We ran r2SCAN meta-GGA on the (110) facet of tetragonal Th2Ge (thorium germanide) (#140) (remark: on the second side of (110), next to Th) and found that its energy of H2O's fragments side by side in r2SCAN is -2.49 eV.
When the (101) facet of orthorhombic CeRuB2 (cerium ruthenium boride) (#62) is calculated with r2SCAN meta-GGA (remark: on (101), O next to Ce, H to Ce and Ru), the energy of H2O's fragments side by side in r2SCAN is -1.13 eV.